DFT results

PET-OMat-S (machine-learned potential) gives Sr2Ni4Mg3Zn3 in P2/m, no. 10 a shear modulus (Hill average) of 30.34 GPa, a Young's modulus (Hill average) of 77.93 GPa, an energy relative to the Cmmm order of -17.16 meV/atom, a Poisson's ratio (Hill average) of 0.284, a longitudinal speed of sound in a polycrystal of 4.474 km/s and a transverse speed of sound in a polycrystal of 2.457 km/s.

SevenNet-l3i5 (machine-learned potential) gives NaSr2Ca2B3N6 in Fmmm, no. 69 a shear modulus (Hill average) of 34.99 GPa, a Young's modulus (Hill average) of 90.56 GPa, a Poisson's ratio (Hill average) of 0.294, a longitudinal speed of sound in a polycrystal of 6.107 km/s, a transverse speed of sound in a polycrystal of 3.298 km/s and an elastic Debye temperature of 448.8 K.

MACE-MPA-0 (machine-learned potential) predicts that LuIn2 in P6/mmm has a shear modulus (Hill average) of 21.83 GPa, a Young's modulus (Hill average) of 57.57 GPa, an elastic constant C11 of 84.95 GPa, an elastic constant C12 of 61.08 GPa, an elastic constant C13 of 30.29 GPa and an elastic constant C33 of 73.86 GPa.

PET-OMat-S (machine-learned potential) predicts that Cr3Ir13 in Amm2 has a shear modulus (Hill average) of 190.8 GPa, a Young's modulus (Hill average) of 470.5 GPa, a Poisson's ratio (Hill average) of 0.233, a longitudinal speed of sound in a polycrystal of 5.290 km/s, a transverse speed of sound in a polycrystal of 3.120 km/s and an elastic Debye temperature of 426.4 K.

rev-vdW-DF2 gives LiBiS in P21/m, no. 11 a shear modulus (Hill average) of 14.12 GPa, a Young's modulus (Hill average) of 35.46 GPa, a Poisson's ratio (Hill average) of 0.256, a longitudinal speed of sound in a polycrystal of 2.768 km/s, a transverse speed of sound in a polycrystal of 1.586 km/s and an elastic Debye temperature of 180.7 K.

PET-MAD-S 1.6 (machine-learned potential) gives SrPbIn2Al2Te8 in P422 a shear modulus (Hill average) of 13.73 GPa, a Young's modulus (Hill average) of 34.93 GPa, an elastic constant C11 of 37.79 GPa, an elastic constant C12 of 20.85 GPa, an elastic constant C13 of 13.67 GPa and an elastic constant C33 of 60.06 GPa.

SevenNet-0 (machine-learned potential) gives MnCuCoAl in F-43m, no. 216 a shear modulus (Hill average) of 29.14 GPa, a Young's modulus (Hill average) of 80.98 GPa, an elastic constant C11 of 140.5 GPa, an elastic constant C12 of 112.6 GPa, an elastic constant C44 of 47.54 GPa and a Poisson's ratio (Hill average) of 0.389.

PET-OMat-S (machine-learned potential) gives Ta5WRu4 in P4/mmm, no. 123 (remark: doubtful: the cell is unstable against strain in DFT) a shear modulus (Hill average) of 56.95 GPa, a Young's modulus (Hill average) of 158.6 GPa, an elastic constant C11 of 288.7 GPa, an elastic constant C12 of 244.9 GPa, an elastic constant C13 of 199.5 GPa and an elastic constant C33 of 348.5 GPa.

MACE-MPA-0 (machine-learned potential) predicts that W5MoN6 in P3m1, no. 156 has a shear modulus (Hill average) of 56.65 GPa, a Young's modulus (Hill average) of 154.6 GPa, an elastic constant C11 of 348.9 GPa, an elastic constant C12 of 219.9 GPa, an elastic constant C13 of 132.0 GPa and an elastic constant C33 of 188.8 GPa.

PET-OMAD-S (machine-learned potential) predicts that TaSn2 in P6222, no. 180 has a shear modulus (Hill average) of 71.16 GPa, a Young's modulus (Hill average) of 180.2 GPa, an energy relative to the Fddd structure of 106.3 meV/atom, a Poisson's ratio (Hill average) of 0.266, a longitudinal speed of sound in a polycrystal of 4.404 km/s and a transverse speed of sound in a polycrystal of 2.487 km/s.

MACE-MPA-0 (machine-learned potential) gives U3Os2NiAl3 in P-62m, no. 189 a shear modulus (Hill average) of 54.99 GPa, a Young's modulus (Hill average) of 145.0 GPa, an elastic constant C11 of 195.2 GPa, an elastic constant C12 of 77.51 GPa, an elastic constant C13 of 115.3 GPa and an elastic constant C33 of 203.7 GPa.

MACE-MPA-0 (machine-learned potential) predicts that Ti3ZrC3 in Cmcm, no. 63 has a shear modulus (Hill average) of 124.7 GPa, a Young's modulus (Hill average) of 309.9 GPa, a Poisson's ratio (Hill average) of 0.242, a longitudinal speed of sound in a polycrystal of 8.352 km/s, a transverse speed of sound in a polycrystal of 4.870 km/s and an elastic Debye temperature of 698.2 K.

MACE-MPA-0 (machine-learned potential) gives PtZn7Cd in Fmm2, no. 42 a shear modulus (Hill average) of 19.52 GPa, a Young's modulus (Hill average) of 54.32 GPa, a Poisson's ratio (Hill average) of 0.392, a longitudinal speed of sound in a polycrystal of 3.446 km/s, a transverse speed of sound in a polycrystal of 1.455 km/s and an elastic Debye temperature of 197.3 K.

MACE-MPA-0 (machine-learned potential) gives rhombohedral NiLa2MnO6 in R-3, no. 148 a shear modulus (Hill average) of 41.74 GPa, a Young's modulus (Hill average) of 114.5 GPa, an elastic constant C11 of 230.7 GPa, an elastic constant C12 of 123.1 GPa, an elastic constant C13 of 92.92 GPa and an elastic constant C33 of 258.0 GPa.

SevenNet-l3i5 (machine-learned potential) predicts that SrNbPS2 in P4/mmm, no. 123 has a shear modulus (Hill average) of 24.84 GPa, a Young's modulus (Hill average) of 67.86 GPa, an elastic constant C11 of 155.6 GPa, an elastic constant C12 of 47.65 GPa, an elastic constant C13 of 44.91 GPa and an elastic constant C33 of 172.6 GPa.

SevenNet-0 (machine-learned potential) predicts that Ca4Pd3Zn in Pmm2, no. 25 has a shear modulus (Hill average) of 15.12 GPa, a Young's modulus (Hill average) of 40.58 GPa, a Poisson's ratio (Hill average) of 0.342, a longitudinal speed of sound in a polycrystal of 3.716 km/s, a transverse speed of sound in a polycrystal of 1.822 km/s and an elastic Debye temperature of 208.8 K.

DFT-r2SCAN predicts that Hg2Tl4SeO in P2/m (remark: doubtful: it relaxed to a cell whose proportions differ from the given one's by over 8%) has a shear modulus (Hill average) of 5.70 GPa, a Young's modulus (Hill average) of 15.26 GPa, a Poisson's ratio (Hill average) of 0.340, a longitudinal speed of sound in a polycrystal of 1.605 km/s, a transverse speed of sound in a polycrystal of 0.791 km/s and an elastic Debye temperature of 85.14 K.

PET-OMat-S (machine-learned potential) predicts that HfMo3C2N2 in C2/m, no. 12 has a shear modulus (Hill average) of 159.0 GPa, a Young's modulus (Hill average) of 401.3 GPa, a Poisson's ratio (Hill average) of 0.262, a longitudinal speed of sound in a polycrystal of 7.069 km/s, a transverse speed of sound in a polycrystal of 4.014 km/s and an elastic Debye temperature of 599.2 K.

GFN1-xTB (tight binding) gives Ga4Al4P5As3 in Pmm2, no. 25 a shear modulus (Hill average) of 32.17 GPa, a Young's modulus (Hill average) of 81.40 GPa, a Poisson's ratio (Hill average) of 0.265, a Vickers hardness (empirical estimate) of 4.858 GPa, a longitudinal speed of sound in a polycrystal of 5.292 km/s and a transverse speed of sound in a polycrystal of 2.992 km/s.

PET-OMat-S (machine-learned potential) predicts that Mn2Zr2CSi2 in I4/mmm has a shear modulus (Hill average) of 93.55 GPa, a Young's modulus (Hill average) of 233.7 GPa, an elastic constant C11 of 282.1 GPa, an elastic constant C12 of 131.4 GPa, an elastic constant C13 of 67.01 GPa and an elastic constant C33 of 302.7 GPa.

SevenNet-0 (machine-learned potential) predicts that RbKMg2BiSb in Aem2, no. 39 has a shear modulus (Hill average) of 9.27 GPa, a Young's modulus (Hill average) of 23.53 GPa, a highest zone-centre vibration of the computed cell of 217.4 cm⁻¹, an energy relative to the Imm2 order of -0.641 meV/atom, a Poisson's ratio (Hill average) of 0.270 and a longitudinal speed of sound in a polycrystal of 2.740 km/s.

PET-OMat-S (machine-learned potential) gives MgScPdNi in F-43m a shear modulus (Hill average) of 31.46 GPa, a Young's modulus (Hill average) of 85.57 GPa, an elastic constant C11 of 121.8 GPa, an elastic constant C12 of 91.82 GPa, an elastic constant C44 of 51.48 GPa and a Poisson's ratio (Hill average) of 0.360.

MACE-MPA-0 (machine-learned potential) predicts that URh5Al2 in I4/mmm, no. 139 has a shear modulus (Hill average) of 78.50 GPa, a Young's modulus (Hill average) of 208.8 GPa, an elastic constant C11 of 312.1 GPa, an elastic constant C12 of 154.3 GPa, an elastic constant C13 of 160.2 GPa and an elastic constant C33 of 272.9 GPa.

PET-OMat-S (machine-learned potential) predicts that NdZnIn3 in I4mm has a shear modulus (Hill average) of 12.88 GPa, a Young's modulus (Hill average) of 35.75 GPa, an elastic constant C11 of 62.00 GPa, an elastic constant C12 of 50.75 GPa, an elastic constant C13 of 43.16 GPa and an elastic constant C33 of 82.23 GPa.

PET-OMat-S (machine-learned potential) gives HfTa2CrC3 in R3m a shear modulus (Hill average) of 113.8 GPa, a Young's modulus (Hill average) of 287.9 GPa, an elastic constant C11 of 404.9 GPa, an elastic constant C12 of 107.4 GPa, an elastic constant C13 of 118.5 GPa and an elastic constant C33 of 341.4 GPa.

MACE-MPA-0 (machine-learned potential) gives Fe7GaAl4 in P-3m1, no. 164 a shear modulus (Hill average) of 77.14 GPa, a Young's modulus (Hill average) of 197.2 GPa, an elastic constant C11 of 279.0 GPa, an elastic constant C12 of 96.42 GPa, an elastic constant C13 of 71.28 GPa and an elastic constant C33 of 298.2 GPa.

PET-MAD-S 1.6 (machine-learned potential) predicts that CsYO2 in P63/mmc (at 10 GPa) has a shear modulus (Hill average) of 55.05 GPa, a Young's modulus (Hill average) of 143.6 GPa, an elastic constant C11 of 235.0 GPa, an elastic constant C12 of 86.83 GPa, an elastic constant C13 of 66.59 GPa and an elastic constant C33 of 199.8 GPa.

SevenNet-l3i5 (machine-learned potential) predicts that Re5Si in Cmmm, no. 65 (remark: doubtful: the cell is unstable against strain in DFT) has a shear modulus (Hill average) of 38.84 GPa, a Young's modulus (Hill average) of 112.0 GPa, a Poisson's ratio (Hill average) of 0.441, a longitudinal speed of sound in a polycrystal of 4.523 km/s, a transverse speed of sound in a polycrystal of 1.467 km/s and an elastic Debye temperature of 202.9 K.

r2SCAN+D3(BJ) predicts that calcium disulphide in Pna21, no. 33 has a shear modulus (Hill average) of 22.81 GPa, a Young's modulus (Hill average) of 59.82 GPa, a Poisson's ratio (Hill average) of 0.311, a longitudinal speed of sound in a polycrystal of 5.670 km/s and a transverse speed of sound in a polycrystal of 2.967 km/s.

MACE-MPA-0 (machine-learned potential) gives Dy2Pd3ZnSi4 in P-4m2, no. 115 a shear modulus (Hill average) of 41.05 GPa, a Young's modulus (Hill average) of 110.8 GPa, an elastic constant C11 of 174.9 GPa, an elastic constant C12 of 76.31 GPa, an elastic constant C13 of 108.0 GPa and an elastic constant C33 of 173.4 GPa.

DFT-PBEsol gives BaCrPO6 in P312 a shear modulus (Hill average) of 49.11 GPa, a Young's modulus (Hill average) of 130.0 GPa, an elastic constant C11 of 257.6 GPa, an elastic constant C12 of 129.0 GPa, an elastic constant C13 of 60.88 GPa and an elastic constant C33 of 152.4 GPa.

Stillinger-Weber (force field) gives CdHg3Zn4Se8 in P3m1, no. 156 (at the lattice parameters of CdHg3Zn4S8) a shear modulus (Hill average) of 25.89 GPa, a Young's modulus (Hill average) of 70.93 GPa, an elastic constant C11 of 109.3 GPa, an elastic constant C12 of 67.24 GPa, an elastic constant C13 of 81.83 GPa and an elastic constant C33 of 165.9 GPa.